Simulation summary

Calculations on Y$_6$Pd$_5$Sn (Cmmm) with r²SCAN yield a L* (CIELAB colour) of 71, a CIE 1976 a* coordinate of 1, a yellowness (b*) of 15 and a CIE 1976 a,b chroma of 15.